Calculated properties

Compound & Symmetry & Case & Theory & Ionization potential (IP) [eV] \\
\hline
(101) AgCu$_{2}$PS$_{4}$ surface & No. 121 & half a layer of Ag termination above S, from the bulk band edges & r2SCAN meta-GGA & 5.0 \\
(10$\bar{1}$) CaSeO$_{3}$ surface & No. 14 & O termination above O and CaO, from the bulk band edges & r2SCAN meta-GGA & 6.9 \\
(100) AgGaGeSe$_{4}$ surface & No. 82 & half a layer of Se termination above half a layer of Se and AgGaGe, from the bulk band edges & HSE06 hybrid DFT & 6.8 \\
(110) BaGeSiS$_{4}$ surface & No. 11 & S termination above S and BaGe, from the bulk band edges & r2SCAN+rVV10 & 6.0 \\
(010) perrierite-type Sr$_{4}$Ti$_{5}$Si$_{4}$O$_{22}$ surface & No. 12 & half a layer of Ti$_{2}$O$_{12}$ termination above Sr$_{4}$Ti$_{3}$Si$_{4}$O$_{10}$, from the bulk band edges & HSE06 hybrid DFT & 8.1 \\
Ba3In4O9 & R32 & (01-12) surface, ending in BaO over O, from the bulk band edges & r2SCAN meta-GGA & 4.3 \\
(010) Sr$_{2}$MnSb$_{2}$ surface & No. 62 & SrSb termination above Mn, from the bulk band edges & HSE06 hybrid DFT & 4.0 \\
(100) CdZnSe$_{2}$ surface & No. 115 & ZnSe termination above CdSe, from the bulk band edges & HSE06 hybrid DFT & 6.3 \\
(01$\bar{1}$2) 3R-AgGaO$_{2}$ surface & - & O termination above AgGa, from the bulk band edges & HSE06 hybrid DFT & 6.3 \\
(11$\bar{1}$) BaAgAsS$_{3}$ surface & No. 12 & half a layer of S termination above As, from the bulk band edges & r2SCAN+rVV10 & 6.2 \\
(10$\bar{1}$4) Ba$_{2}$NiTeO$_{6}$ surface & No. 166 & half a layer of Ba termination above O, from the bulk band edges & r2SCAN+U & 4.7 \\
LaBiO4 & C2/c & (11-1) surface, ending in O over Bi, from the bulk band edges & r2SCAN meta-GGA & 7.3 \\
(001) RhPS surface & No. 29 & S termination above Rh, from the bulk band edges & HSE06 hybrid DFT & 5.8 \\
(101) La$_{3}$Gd$_{5}$O$_{12}$ surface & No. 24 & LaO$_{2}$ termination above Gd$_{2}$O$_{2}$, from the bulk band edges & r2SCAN meta-GGA & 4.5 \\
(100) AlSiP$_{3}$ surface & No. 62 & 3 P termination above Al$_{2}$Si$_{2}$, from the bulk band edges & HSE06 hybrid DFT & 5.8 \\
(111) ZnNi(CN)$_{4}$ surface & No. 132 & half a layer of Ni termination above ZnCN, from the bulk band edges & HSE06 hybrid DFT & 8.4 \\
(010) LaBN$_{2}$ surface & No. 2 & N termination above B, from the bulk band edges & HSE06 hybrid DFT & 5.6 \\
(10$\bar{1}$1) Ba$_{3}$Al$_{3}$P$_{5}$ surface & No. 167 & Al termination above Al and P, from the bulk band edges & HSE06 hybrid DFT & 5.0 \\
(010) K$_{2}$HgCl$_{4}$·H$_{2}$O surface & No. 55 & KCl$_{2}$ termination above K, from the bulk band edges & r2SCAN meta-GGA & 6.2 \\
Ba3Sr4O7 & Immm & (107) surface, ending in O over Ba3Sr4O5, from the bulk band edges & HSE06 hybrid DFT & 4.0 \\
(14$\bar{5}$0) CsBrF$_{6}$ surface & No. 148 & 2 F (out of CsBrF$_{6}$) termination above CsBrF$_{4}$ (out of CsBrF$_{6}$) and CsBrF$_{6}$, from the bulk band edges & HSE06 hybrid DFT & 8.9 \\
(001) KCrP$_{2}$S$_{7}$ surface & No. 5 & half a layer of K termination above S, from the bulk band edges & r2SCAN meta-GGA & 5.2 \\
Ca2(C2O4)Cl2·2H2O & C2/m & (021) surface, ending in O2Cl over C, from the bulk band edges & HSE06 hybrid DFT & 8.4 \\
FeTaO4 & P2/c & (011) surface, ending in O over Fe, from the bulk band edges & r2SCAN+U & 6.8 \\